First-principles data

rev-vdW-DF2 gives Rh(hfac)(CO)2 adsorbed on Rh(111) precovered with 2.5 I per nm² (1.57 nm² cell, hfac: hexafluoroacetylacetonate) a shortest bond from adsorbate Rh to surface Rh of 2.50 angstrom, a d(C_ads–Rh_surf), shortest of 1.98 angstrom, a d(O_ads–Rh_surf), shortest of 2.33 angstrom, an intramolecular Rh–C bond length of the adsorbed species of 2.01 angstrom, a longest C-O bond length in the adsorbate of 1.35 angstrom and a longest Rh-O bond length in the adsorbate of 2.14 angstrom.